First-principles data

With PBEsol, we obtain for NiVO4 (Imma) (remark: doubtful) a formation energy of -1.67 eV/atom.